Computed values

Compound & Symmetry & Case & Functional & Remark & Result \\
\hline
freestanding (101)-oriented tetragonal HfO$_{2}$ (P42/nmc) thin film with a thickness of 5 cation layers & - & indexed on a 3.6 × 3.6 × 5.2 Å cell, with 3 NH3 taken up on each face per 45 Å² cell & LDA on r²SCAN+rVV10 geometries & not checked against measurements; it may have no barrier to the lower form; only metastable & surface energy per unit area (mean of both faces, relative to the crystal and free NH3 at 0 K) 0.02 J m-2; energy measured from the monoclinic (P21/c) bulk and a reservoir of free NH$_{3}$ at 0 K 119.7 meV per cation; ΔE$_{ads}$ per NH$_{3}$ vs. the bare slab (exothermic if negative) -1.357 eV \\
unsupported (001) nanosheet comprising 12 cationic layers of orthorhombic Pca21-ZrO$_{2}$ & - & polar axis c, with 2 H2O taken up on each face and 1 × (H⁺ taken off on the positive face and H⁺ added on the negative face) per 27 Å² cell & one-shot HSE06 on r²SCAN+rVV10 orbitals and geometries & not checked against measurements & surface energy per unit area (mean of both faces, relative to the crystal and free H2O at 0 K) -0.09 J m-2; energy measured from the monoclinic (P21/c) bulk and a reservoir of free H$_{2}$O at 0 K 50.3 meV per cation; energy of the parent bulk crystal relative to the bulk monoclinic (P21/c) phase 62.4 meV per cation \\
unsupported (010) nanosheet comprising 6 cationic layers of orthorhombic Pca21-Hf$_{0.5}$Zr$_{0.5}$O$_{2}$ & - & polar axis c, Hf and Zr in alternate planes, bare & one-shot HSE06 on r²SCAN+rVV10 orbitals and geometries & not checked against measurements & surface energy per unit area (mean of both faces) 1.83 J m-2; E$_{rel}$ (reference: bulk monoclinic P21/c) 572.6 meV per cation; energy of the parent bulk crystal relative to the bulk monoclinic (P21/c) phase 66.1 meV per cation \\
a free-standing (110) film of 8 cation layers cut from rutile (P42/mnm) TiO2 & - & bare & PBEsol on r²SCAN+rVV10 geometries & not checked against measurements & surface energy per unit area (mean of both faces) 0.56 J m-2; absolute difference in E$_{vac}$ between the top and bottom surfaces 0.00 eV \\
Al3 Ta1 & I4/mmm & (101) surface plane, outer planes as cut: Al/Ta/Al/Al at depths of 0.0/0.9/1.8/2.6 Å, axes: 3.8 × 3.8 × 8.6 Å & r²SCAN+rVV10//rev-vdW-DF2 & not checked against measurements & surface energy per unit area (at mid-range chemical potentials) 2.79 J m-2 \\
Al3 Zr1 & I4/mmm & (103) surface plane, outer planes as cut: Zr/Al/Zr/Al at depths of 0.0/0.5/0.9/1.3 Å, axes: 4.0 × 4.0 × 17.3 Å & RPBE//rev-vdW-DF2 & not checked against measurements & surface energy per unit area (at mid-range chemical potentials) 2.10 J m-2 \\
(010)-oriented freestanding β-Ga$_{2}$O$_{3}$ (C2/m) film 9 cation layers thick & - & indexed on a 12.2 × 3.0 × 5.8 Å cell, bare & one-shot HSE06 on r²SCAN+rVV10 orbitals and geometries & not checked against measurements & surface energy per unit area (mean of both faces) 1.45 J m-2; energy relative to the bulk β (C2/m) phase 347.6 meV per cation \\
Rh1 Si1 & Pnma & (102) surface plane, outer planes as cut: Rh/Si/RhSi/Si at depths of 0.0/0.1/0.5/0.8 Å, axes: 5.6 × 3.1 × 6.4 Å & optB88-vdW//rev-vdW-DF2 & not checked against measurements & surface energy per unit area 2.38 J m-2 \\
freestanding ZnO thin film with (10$\bar{1}$0) orientation and 6 cation layers derived from the wurtzite structure (P63mc) & - & 2×1 cell, with 2 H2O taken up on each face per 34 Å² cell & r²SCAN on r²SCAN+rVV10 geometries & the same calculation in r2SCAN+rVV10 missed its lab check & surface energy per unit area (mean of both faces, relative to the crystal and free H2O at 0 K) -0.21 J m-2; ΔE$_{ads}$ per H$_{2}$O vs. the bare slab (exothermic if negative) -1.390 eV \\